Computed values

wurtzite GaN [P63mc], As on N's site next to Ca on Ga's site, charge 0, spin 1/2, about C3v symmetry, nucleus: As with 3 Ga at 2.28 Å and 1 Ca at 2.63 Å, part of the defect and with the most spin / PBEsol on HSE06 geometries / quadrupole coupling eQVzz/h of ⁷⁵As: 179 MHz / net spin on the atom (in its Voronoi cell): 0.492 electrons
unsupported monoclinic θ-Al$_{2}$O$_{3}$(001) film (C2/m, 6 cation layers), 2 H$_{2}$O adsorbed per side per 34 Å², (2×1) surface unit cell, indices of the 11.8 × 2.9 × 5.6 Å bulk cell / one-shot HSE06 on r2SCAN+rVV10 orbitals and geometries (remark: the same calculation in r2SCAN+rVV10 missed its lab check) / energy change from the bare film (per H2O taken up, negative if favorable): -2.231 eV
excess Ti atom dissolved in methylated organosilicate (SiCOH), one –CH3 per Si, q = +1, cell-to-cell mean / PBEsol on r2SCAN geometries (remark: not checked against measurements; the glass is a bond-switching model; a saddle is unconfirmed; an electronic state is unsure; a lower path may be missing) / barrier to migrate 10 Å from its lowest site: 1.80 eV
reaction Rh(EtCp)(chd)* → Rh(chd)* + (EtCp)* on Rh(211) precovered with 7.9 O per nm², 1.78 nm² cell, chd: 1,3-cyclohexadiene / harmonic transition-state theory on RPBE//rev-vdW-DF2 (remark: the layer rearranges into a higher form than its reference, and a lower one may exist; an adsorbate's ring lies on the surface, and has nearly left its metal; a lower path may have been missed; may be too fast, as any rise to the separated fragments isn't counted; the reactant is unbound in this method, so this means little) / log10 of the forward rate constant in s⁻¹ (200 °C): 8.3 / log10 of the forward rate constant in s⁻¹ (300 °C): 9.2 / log10 of the forward rate constant in s⁻¹ (400 °C): 9.8
Ge (germanium), V$_\text{Ge}$-P$_\text{Ge}$ pair, at the measured lattice, charge 0, spin 1/2, about Cs symmetry, nucleus: Ge with 3 Ge at 2.47 to 2.56 Å, 3.51 Å from the atom with the most spin, mean of 2 alike / DFT-HSE06 (remark: probably depends on the cell's size; sensitive to the k-mesh) / net spin on the atom (in its Voronoi cell): 0.042 electrons / net s spin on the atom (in its PAW sphere): 0.009 electrons / net p spin on the atom (in its PAW sphere): 0.013 electrons / net d spin on the atom (in its PAW sphere): 0.002 electrons
monoclinic hafnia, H$_\text{i}$-Ta$_\text{Hf}$ pair, net spin moment: 1 μB for charge +1, 0 μB for charge 0, metastable defect configuration for charge +1 / DFT-HSE06 (remark: one charge is never the lowest (negative U); a lower electronic state was found; one vibration describes it poorly; the host also self-traps holes; such barriers missed their lab check, and real ones can be far lower) / classical capture barrier from the configuration-coordinate curves (hole capture at charge 0): 0.23 eV / Marcus capture barrier (hole capture at charge 0): 0.01 eV
α-cristobalite SiO$_{2}$(101) surface with 4.9 single silanol groups per nm², W atom (in F4W; bonded to 4 F, and to 2 O of the surface) of the adsorbed product of the step O-H* + O-WF5* → (O)2WF4* + HF (earlier: WF6 binds at O-H and loses F as HF), surface coverage 0.61 nm⁻² / PBEsol ΔSCF on r2SCAN+rVV10 geometries (remark: its lab check passed, but had no case like this; its calibration, in a metal, may not carry over; the product may have lower forms; less sure, as electrons probably drifted into a level that the hole pulls down; functionals disagree widely; less sure for a transition metal in a compound) / core-level W 4f7/2 binding energy (from the vacuum level of the adsorbate-free surface, calibrated to one measured line): 42.90 eV
near-interface Si vacancy, Hf$_{0.5}$Zr$_{0.5}$O$_{2}$/SiO$_{2}$ on (001) Si, Si side of interface 1 (upper Si(001) face adjoining SiO$_{2}$), depth 1.7 Å, site with 4 Si neighbors / DFT-HSE06 (remark: one site in one model; a nearby site is lower; a lower state of another sort isn't counted; the defect moves or rebonds away from this site; includes a wider rearrangement of the stack; this method missed its lab check) / effective correlation energy U (charge +1): -0.11 eV / effective correlation energy U (charge 0): 1.48 eV